First-principles data

amorphous Ga-Zn oxide (Ga:Zn = 1:5), nearest metal to an H on metal at interstitial H (charge -1)
functional: r2SCAN ΔSCF
remark: not checked against measurements; a learned potential made the glass; without the cell's charged background, about 0.2 eV higher per unit of positive charge; some sites include a lasting rearrangement of the glass; most sites probably have a lower form
Zn 2p ⟨ΔEb⟩ over 26 Zn sites (zero at the mean Zn binding energy of the film without defects): 0.03 eV
lowest Zn 2p binding energy shift among 26 Zn sites with respect to the Zn average in the defect-free film: -0.49 eV
highest Zn 2p core-level shift among 26 Zn sites, relative to the mean Zn 2p binding energy of the defect-free film: 0.48 eV
chemical shift of the Zn 2p binding energy with respect to its average in the defect-free film, averaged over the 23 Zn atoms bound to 3 O and 1 H: 0.08 eV
chemical shift of the Zn 2p binding energy with respect to its average in the defect-free film, averaged over the 3 Zn atoms bound to 4 O and 1 H: -0.33 eV

the reaction Al(CH3)Cl* → Al(CH3)* + Cl* on Al/Ru-terminated RuAl(110)
functional: harmonic transition-state theory on RPBE//rev-vdW-DF2
decadic logarithm of the forward rate coefficient in s⁻¹ at 200 °C: 11.1
decadic logarithm of the forward rate coefficient in s⁻¹ at 300 °C: 11.3
decadic logarithm of the forward rate coefficient in s⁻¹ at 400 °C: 11.5
log10 of the site-normalized backward rate constant in s⁻¹ at unit coverages, 300 °C: 11.5

Y₂O₃ in non-crystalline form, one Ar atom, at one cell's bottleneck, centred 1.71 Å from the nearest atom of the undisturbed glass, closest contact Ar to O 2.61 Å
functional: PBE0-D3(BJ) on r2SCAN+rVV10 geometries
remark: not checked against measurements; a learned potential made the glass; bonds of the glass change; a lower path may be missing
permeation energy barrier ΔE_perm (top of the easiest pathway through the glass, with the free gas as zero): 4.16 eV
Ea for diffusion (highest transition state on the easiest route through the glass vs. the most stable site): 2.98 eV

aqueous Ge(OGeH₃)(OH)₂-OGeH₃ + HF₂⁻ reaction (Ge–O cleavage, GeO₂ cluster model), 3 further explicit waters, etchant at 1 mol/L, associative path
functional: ωB97M-V/SMD//B3LYP-D4
remark: this method missed its lab check
G_rel of the product complex (25 °C, reference: infinitely separated reactants): -9.7 kJ/mol

polar orthorhombic (Pca21) Hf0.5Zr0.5O2 with La on 6.25% of the cation sites and W on 3.12% of the cation sites, stress-free, one quasi-random Zr15Hf14La2WO64 cell, uniform polarization reversal through the tetragonal structure
functional: DFT-LDA
remark: not checked against measurements
ΔEsw (switching barrier): 50.9 meV per formula unit
relative energy of the reversed state (initial state = 0, dopants not redistributed): -9.6 meV per formula unit
Psp (half the switching charge along c): 53.7 μC cm⁻²

intermediate of ClO⁻-mediated oxidation of the Si–Si bond of SiH(SiH₃)F–SiH₃, a cluster model of silicon, in water, 3 further explicit waters, etchant at 1 mol/L, multistep oxidation; at this point: adduct
functional: ωB97M-V/SMD//B3LYP-D4
WBI(Si–Si_leaving): 0.93
central Si atomic charge (IAO): 0.75 e
IAO atomic charge on the departing Si atom: 0.33 e
Si-O WBO (newly formed bond): 0.40

hexagonal La2O3 (P-3m1), C on La's site, net spin 0 μB at charge +1 and 1 μB at charge 0
functional: HSE
remark: one charge is never the lowest (negative U); the host also self-traps holes; such energies were too low in their lab check
vertical photoluminescence energy for hole capture at charge 0: 3.63 eV

alpha-Ge, substitutional N neighboring substitutional In, at the measured lattice, charge -1, spin 1/2, about C3v symmetry, nucleus: Ge with 4 Ge at 2.44 to 2.50 Å, 2.5 Å from the atom with the most spin, mean of 6 alike
functional: DD-PBE0 on HSE06 geometries
remark: the cell is far too small for this state; sensitive to the k-mesh
integrated spin magnetization in the atom's Voronoi volume: 0.019 electrons